tetragonal NbPt3 (space group I4/mmm), under biaxial strain of -1.2% in the (001) plane by vdW-DF3-opt1 → calculated Eg 0.00 eV